crystal  symmetry  system  method  remark  result
clean (110) surface of molybdenum  -  reaction MoCl5 → MoCl5* (between the inhibitors) at a full inhibitor layer of 1-octanethiol (bound by OctSH → C8H17S* + ½ H2; 5.9 per nm²), less one molecule per cell,, simulation cell cross-section 1.54 nm²  rev-vdW-DF2//r2SCAN+rVV10  not checked against measurements; the inhibitors move aside, over an unknown barrier; the reference layer relaxed to a lower form; the top may be a constrained point on the way into the layer  E_TS − E(separated reactants) -0.04 eV
otherwise clean, 2×1-reconstructed (001) face of silicon with rebonded steps of type SB  -  reaction SiH2Cl* → SiH2* + Cl* (decomposition of an adsorbed fragment; the group's Cl moves to a surface Si atom that is three or more bonds from its site, and its Si atom bonds to a surface Si atom that is bonded to its site) at two neighbouring rebonded atoms at a step's foot (Si-SiH2Cl and Si-Cl), periodic surface cell, 4.73 nm²  rev-vdW-DF2//r2SCAN+rVV10  not checked against measurements; a bare dimer is flat rather than buckled in some state; its electronic state is in doubt; the steps were kept buckled, though a level form with spins is lower in some methods  E_rxn -0.31 eV; ΔE_rxn, product at the best site found -0.19 eV
InGaZnO₄ with an amorphous structure  -  Ga atom (bonded to 5 O; 3.92 Å from the defect) at an O vacancy holding one H (charge -1; as H on metal; the missing O was bonded to 2 Ga and 1 Zn; nearest metals Ga at 1.6 Å, Zn at 1.6 Å, Ga at 1.9 Å, Zn at 3.6 Å and Ga at 3.8 Å)  LAK on r2SCAN geometries  such values missed their lab check; a learned potential made the glass; metals trap two of the electrons, and in HSE06 such forms are almost never as stable as charge +1; includes a lasting rearrangement of the glass  C_Q(⁷¹Ga) -16.3 MHz
Y3Zn11  Immm  r2SCAN structure, axes a < b < c  r2SCAN+SOC  -  ballistic conductance per unit area across the (001) plane 0.410 ×10¹⁵ S/m²; ballistic conductance per unit area across the (100) plane 0.569 ×10¹⁵ S/m²; ballistic conductance per unit area across the (010) plane 0.385 ×10¹⁵ S/m²; ballistic conductance per unit area across the (110) plane 0.546 ×10¹⁵ S/m²; ballistic conductance per unit area across the (101) plane 0.559 ×10¹⁵ S/m²; ballistic conductance per unit area across the (011) plane 0.409 ×10¹⁵ S/m²
dissociative electron capture by NiPr₂ in the gas phase giving CH₃CHNCH(CH₃)₂ + CH₃⁻  -  parent molecule: diisopropylaminyl radical  PBE0-D3(BJ)//ωB97X-D3(BJ)  not checked against measurements  thermodynamic energy threshold E_thr at 0 K 0.97 eV
cubic TiSrO₃  -  C-for-Sr substitution (C_Sr)  HSE06  -  shortest C–O bond length, q = +2 1.27 angstrom; off-centre displacement of the C atom at charge +2 1.70 angstrom
cleavage of one H atom from adsorbed CH₃CCHCCH₂ to form CH₂CCHCCH₂* and H* on the Sc/Si termination of ScSi(010) (axes chosen so that c < a < b)  -  -  harmonic transition-state theory on r2SCAN+rVV10//rev-vdW-DF2  the same calculation in rev-vdW-DF2 missed its lab check on barriers  base-10 logarithm of the forward reaction rate constant in s⁻¹ at 200 °C 1.9; base-10 logarithm of the forward reaction rate constant in s⁻¹ at 300 °C 3.8; base-10 logarithm of the forward reaction rate constant in s⁻¹ at 400 °C 5.1; log10 of the reverse rate constant in s⁻¹ at 300 °C, per site at unit coverages 2.9
wurtzite GaN  P6₃mc  vacancy-Fe pair (V_N–Fe_Ga), charge 0, spin 2, about Cs symmetry, nucleus: Fe with 3 N at 1.99 to 2.03 Å, part of the defect and with the most spin  r2SCAN on HSE06 geometries  -  site spin magnetisation (Voronoi-cell integration) 3.592 electrons
gaseous bis(acetylacetonato)tin (Sn(acac)2)  -  C atom (bonded to H and 2 C; one of 2 alike), isolated molecule  r2SCAN+rVV10  -  bond distance R(C–H) 1.08 angstrom; smallest bonded C–C distance 1.39 angstrom; maximum bond distance r_max(C–C) 1.41 angstrom
amorphous indium gallium zinc oxide with an atomic ratio of In:Ga:Zn = 1:3:2  -  O atom (bonded to 1 In, 2 Ga and 1 Zn at 1.88 to 2.30 Å), non-defective cell, melt-quench realization 3  LAK on r2SCAN geometries  such values missed their lab check; a learned potential made the glass  electric quadrupole coupling constant C_Q of the O-17 nucleus -1.93 MHz
amorphous In-Zn oxide (In:Zn = 5:1)  -  In atom (bonded to 6 O; 2.69 Å from the defect) at an O vacancy holding one H (charge +1; as H on metal; the missing O was bonded to 4 In; nearest metals In at 2.2 Å, In at 2.3 Å, In at 2.5 Å, In at 2.7 Å and Zn at 2.9 Å)  r2SCAN  such values missed their lab check, which had only other elements; a learned potential made the glass; the sign means little, as η is near 1  C_Q (e²qQ/h) of ¹¹⁵In 120 MHz; asymmetry parameter of the nuclear quadrupole interaction 0.97
m-HfO₂  -  W-for-Hf substitution (W_Hf), charge -1, spin 3/2, about C1 symmetry, nucleus: Hf with 7 O at 2.05 to 2.26 Å, 3.37 Å from the atom with the most spin  PBEsol on HSE06 geometries  -  site spin magnetisation (Voronoi-cell integration) 0.012 electrons
electron-capture-induced dissociation of vapor-phase In(AsH₃) into AsH₃ and In⁻  -  -  B2GP-PLYP-D3(BJ)//ωB97X-D3(BJ)  not checked against measurements; an atom's spin-orbit lowering may be too small  thermodynamic energy threshold E_thr at 0 K -0.12 eV
clean Ge(001)-(2×1) with its surface layer replaced by Bi  -  reaction 2 Bi (top layer) → Bi2(g) + a dimer vacancy (desorption of a group V dimer) at the two atoms of one dimer (bare Bi and bare Bi), periodic surface cell, 2.56 nm²  RPBE//r2SCAN+rVV10  not checked against measurements; for the first to leave a perfect terrace; its electronic state is in doubt  reaction energy with products at infinite separation 2.24 eV
amorphous indium gallium zinc oxide with an atomic ratio of In:Ga:Zn = 2:1:1  -  Ga atom (neighbours O at 1.84, 1.88, 1.88 and 1.93 Å; nearest metal In at 3.16 Å), non-defective cell, melt-quench realization 6  LAK ΔSCF on r2SCAN geometries  not checked against measurements; a learned potential made the glass  ΔBE(Ga 2p) relative to the Ga mean in the defect-free film 0.16 eV
dangling O bond (O bonded to only one Al) near the amorphous Al₂O₃/single-layer WSe₂ interface  -  1.0 Å into the amorphous Al2O3 from interface 2, Fermi level at the VBM of monolayer WSe2, against H2 molecules  HSE06+D3(BJ)  one site in one model; not converged with the cell's size; not checked against measurements  E_form(q = +1) with respect to the H-passivated site 3.00 eV